- Cu5Mg6Ni (Immm): r2SCAN lowest bulk plasmon energy 12.57 eV
- B7Bi3O12 (P-1): r²SCAN shifted to the HSE06 gap+SOC coefficient of direct absorption for 589 nm light 7.4 per μm
- Ba2MoO6Zn (Fm-3m), substitutional La impurity at the Ba site, growth conditions giving the lowest defect formation energy: r²SCAN with HSE06 band edges (remark: further charges may be stable) defect formation energy of the +1 charge state for EF at the valence band edge -2.66 eV, defect formation energy of the 0 charge state for EF at the valence band edge 0.40 eV
- Rb2Pd2Hg (R-3m): r²SCAN+rVV10 unsigned quadrupole coupling constant (QCC) of Pd 108 MHz, highest NQR transition frequency for Pd 32.5 MHz, main component Vzz of the EFG tensor at Hg 44.9 ×10²¹ V/m², Hg quadrupolar asymmetry parameter ηQ 0.00, unsigned quadrupole coupling constant (QCC) of Hg 421 MHz, highest NQR transition frequency for Hg 210 MHz
- Se6TiV2 (C2/m): r²SCAN+SOC orbital contribution to the Ti magnetic moment with spins oriented along [0.45 0 1] -0.002 μ_B, orbital contribution to the V magnetic moment with spins oriented along [0.45 0 1] -0.018 μ_B, orbital magnetic moment of vanadium with spins along the b axis -0.013 μ_B
- CdGeTe4Tl2 (I-42m): r²SCAN+rVV10 298 K rms displacement ⟨u_c²⟩^(1/2) of tellurium atoms 0.133 Å, √⟨u_⊥c²⟩ of Te at 298 K 0.133 Å
- K4Pu3S8Ti (R-3m): r²SCAN+rVV10 magnetization M 1.0 μB per atom
- Al4CoPt2 (R-3m): r2SCAN Co quadrupolar asymmetry parameter ηQ 0.14, main component Vzz of the EFG tensor at Pt -2.03 ×10²¹ V/m², Pt quadrupolar asymmetry parameter ηQ 0.52
- AuF6Mg (R-3), 197Au nuclear gamma resonance (NGR) spectrum: r2SCAN quadrupolar splitting for Au -3.15 mm/s, main component Vzz of the EFG tensor at Au -29.7 ×10²¹ V/m², Au quadrupolar asymmetry parameter ηQ 0.01
- post-perovskite GeMgO3, substitutional Al impurity at the Ge site, growth conditions giving the lowest defect formation energy: r²SCAN with HSE06 band edges (remark: further charges may be stable) formation energy with the Fermi level at midgap 0.35 eV
- AlFePt (Cmcm): r²SCAN+SOC orbital magnetic moment of iron with spins along the b axis 0.056 μ_B, Fe orbital moment for magnetization along the a axis 0.056 μ_B, Al orbital moment for magnetization along the a axis -0.006 μ_B
- Al4Ga3PtSr2 (P-4m2): r2SCAN elastic constant C44 14.4 GPa